First-principles data

According to the Boltzmann equation for a metal (on r²SCAN's electron-phonon coupling, with PBEsol's spin-orbit correction), the Ta-Mo compound TaMo<sub>7</sub> (space group Immm, orthorhombic) has a mean free path of electrons at 300 K in r2SCAN, with any correction for spin-orbit coupling of 15.1 nm, a phonon-limited resistivity at 300 K in r2SCAN, with any correction for spin-orbit coupling of 6.47 μΩ cm, a resistivity at 300 K of a square wire 8 nm wide in r2SCAN, with any correction for spin-orbit coupling of 15.2 μΩ cm, a Drude lifetime of the electrons at 300 K in r2SCAN, with any correction for spin-orbit coupling of 15.5 fs, a ratio of the highest to the lowest resistivity by direction of 1.28 and a phonon-limited resistivity at 300 K along the best direction of 5.90 μΩ cm. At the linear response in r²SCAN level, Ti2V3C4 (space group C2/m) shows an electron-phonon coupling λ of 0.41. At the r2SCAN level, Fe<sub>5</sub>Co<sub>4</sub>Ge (iron cobalt germanide) (space group C2/m, monoclinic) shows a largest atomic moment of 3.04 μB, a magnetisation of 2.08 T, a size of the spin polarisation at Fermi level of 4 % and a lead of parallel spins over the best other order of 142 meV per magnetic atom. At the HSE06 level, Cu3In2AlSe6 (space group C2) shows a volume of 23.9 Å³ per atom. According to r2SCAN, Bi<sub>12</sub>SbO<sub>20</sub> (space group I23, cubic) has a contrast of the reflectance between polarisations at 633 nm of 0 points, a mean ε2 of the transitions between bands from 800 to 2500 nm of 1.3, a mean absorption of a small sphere in water from 700 to 1350 nm of 3.72 μm² per μm³ and a mean absorption of a small sphere in water from 400 to 700 nm of 0.9 μm² per μm³. According to r²SCAN+rVV10, TlSeS (110) (space group C2, monoclinic) (remark: perhaps lowered by a distortion) has a surface energy of 0.31 J/m². At the r²SCAN+rVV10 level, Ga<sub>4</sub>SnSb<sub>2</sub>Se (space group I-4, tetragonal) (temperature: 300) shows a lattice thermal conductivity in its best direction at 300 K by the Boltzmann equation in r2SCAN of 9.37 W/(m K), a mean lattice thermal conductivity with one isotope of each element at 300 K by the Boltzmann equation in r2SCAN of 9.19 W/(m K), a share of the heat-carrying phonons' scattering that is by four-phonon collisions at 300 K by the Boltzmann equation in r2SCAN of 11.2 %, a free path beyond which half of the heat is carried at 300 K by the Boltzmann equation in r2SCAN of 112.4 nm, a lattice thermal conductivity along a at 300 K by the Boltzmann equation in r2SCAN of 9.37 W/(m K) and a lattice thermal conductivity along b at 300 K by the Boltzmann equation in r2SCAN of 9.37 W/(m K). At the HSE06 level, ilmenite-type manganese metagermanate (space group R-3, rhombohedral) shows a highest vibration at Γ, without the longitudinal shift, in HSE06 of 712 cm⁻¹, a scattering efficiency of the strongest Raman line above 50 cm⁻¹ in HSE06 of 172.0 10⁻⁹ per cm and steradian, a scattering efficiency of all the Raman lines above 50 cm⁻¹, longitudinal ones aside, in HSE06 of 261.0 10⁻⁹ per cm and steradian, a share of the strongest Raman line in the spectrum's area, in HSE06 of 66 % and a frequency of the strongest Raman line in HSE06 of 712 cm⁻¹.